First-principles data

At the r²SCAN level, tetragonal ordered Hf0.5Ti0.5FeIrGa (P-4m2, #115) shows a bulk/shear modulus ratio of 1.86, a longitudinal sound velocity of 5.47 km/s, a transverse sound velocity of 3.06 km/s, an average speed of sound of 3.41 km/s, a θD of 422 K and a lower limit of lattice thermal conductivity of 1.1 W/(m K).
At the HSE level, HfFeRuSi (F-43m) shows a calculated E_gap of 1.55 eV.
At the r2SCAN + spin-orbit coupling level, orthorhombic Sr2Pa(SH)S4 (Cmc21, #36) shows an energy separation of the spin-split valence bands of 0.00 meV, a valence-band spin-splitting coefficient α of 0.09 eV Å and a conduction-band spin splitting of 2 meV.
At the r²SCAN level, AcHg2Al2 (P4/nmm) shows a D(EF) with spin-orbit interaction of 0.29 per eV per atom.
At the r²SCAN level, orthorhombic Ba3Si4 (Immm, #71) shows a shortest Si–Si bond length of 2.42 Å and a shortest Ba–Si distance of 3.42 Å.
According to r²SCAN, orthorhombic Mg6NiPt5 (Cmmm, #65) has a volume-normalized absorption cross section of a small nanosphere in water (400–700 nm) of 19 μm²/μm³ and a volume-normalized absorption cross section of a small nanosphere in water (700–1350 nm) of 4.7 μm²/μm³.
At the r2SCAN+rVV10 level, monoclinic K2RuBr4Cl2 (C2/m, #12) shows a magnetic moment per atom of 0.00 μB per atom.
According to r²SCAN, rhombohedral Sc4Ir2Ag (R-3m, #166) has a real part of the dielectric constant at a wavelength of 633 nm of 0.78 and an optical dielectric constant (imaginary part, 633 nm) of 17.
At the r²SCAN level, tetragonal Y3Co2Cu (P4/mmm, #123) (remark: metallic, and in good metals electrons carry most of the heat) shows a bulk/shear modulus ratio of 1.75, a longitudinal sound velocity of 4.59 km/s, a transverse sound velocity of 2.61 km/s, an average speed of sound of 2.90 km/s, a θD of 319 K and a lower limit of lattice thermal conductivity of 0.74 W/(m K).
At the r2SCAN+rVV10 level, tetragonal Ba2Sr4As3O2 (I4/mmm, #139) shows a magnetic moment per atom of 0.00 μB per atom.
According to r²SCAN, hexagonal Sr3RhIn3Sn2 (P-62m, #189) has a strontium 4d density of states at the Fermi energy per eV per strontium atom of 0.59, a rhodium 4d density of states at the Fermi energy per eV per rhodium atom of 0.71, an indium 5s density of states at the Fermi energy per eV per indium atom of 0.091, an indium 5p density of states at the Fermi energy per eV per indium atom of 0.68, a tin 5s density of states at the Fermi energy per eV per tin atom of 0.022 and a tin 5p density of states at the Fermi energy per eV per tin atom of 0.54.
According to r2SCAN+rVV10, trigonal PdTeSe (P3m1, #156) has a DOS at the Fermi level of 0.43 per eV per atom.
According to r²SCAN, BaLaPd2In4 (Amm2) has a barium 5d density of states at the Fermi energy per eV per barium atom of 0.45, a lanthanum 5d density of states at the Fermi energy per eV per lanthanum atom of 1.03, a lanthanum 4f density of states at the Fermi energy per eV per lanthanum atom of 0.093, a palladium 4d density of states at the Fermi energy per eV per palladium atom of 0.14, an indium 5s density of states at the Fermi energy per eV per indium atom of 0.081 and an indium 5p density of states at the Fermi energy per eV per indium atom of 0.47.
At the r2SCAN+rVV10 level, orthorhombic C15H13Cl4N3Zn (Imm2, #44) shows an energy above the ground-state hull of 201 meV/atom, a cohesion energy of 4.88 eV per atom and a density of 1.69 g/cm³.
According to r2SCAN+rVV10, triclinic Na3BiO(OH)4·2H2O (P-1, #2) has an average partial charge on sodium by Bader partitioning of 0.87 e, an average partial charge on bismuth by Bader partitioning of 1.85 e, an average partial charge on oxygen by Bader partitioning of -1.31 e and an average partial charge on hydrogen by Bader partitioning of 0.59 e.
According to r²SCAN, tetragonal PaNpO4 (P4/mmm, #123) has a magnetic moment per atom of 0.67 μB per atom.
At the r²SCAN level, monoclinic Mg3Mn2Ga7 (C2/c, #15) shows a volume per atom of 17.6 Å³/atom.
According to r²SCAN, monoclinic Cs3K2UO6 (C2/m, #12) has a uranium 6d density of states at the Fermi energy per eV per uranium atom of 0.002, a uranium 5f density of states at the Fermi energy per eV per uranium atom of 0.26 and an oxygen 2p density of states at the Fermi energy per eV per oxygen atom of 0.48.
At the HSE level, Ba3YNb2O9 (P-3m1) shows a calculated E_gap of 0.00 eV.
At the r²SCAN level, tetragonal V3Mo2Pd (P4/mmm, #123) shows a shortest V–Mo distance of 2.59 Å and a shortest V–Pd distance of 2.71 Å.
At the r²SCAN level, tetragonal NaCaOF (P4/mmm, #123) shows a r2SCAN-calculated gap in the absence of spin-orbit effects of 4.19 eV.
According to r2SCAN+U, monoclinic CoMn2SiO4 (Cm, #8) has a conduction-band effective mass along b of 0.71 m₀, a conduction-band effective mass at 13° from the normal to the (001) plane of 0.92 m₀ and an effective electron mass at 13° to the a direction of 1.4 m₀.
At the r2SCAN+rVV10 level, cubic MnTh6Cl15 (Im-3m, #229) shows a magnetic moment per atom of 0.00 μB per atom.
At the r2SCAN+U level, triclinic Na2Cu(SeO4)2 (P-1, #2) shows an energy above the ground-state hull of 0.0 meV/atom and a density of 3.54 g/cm³.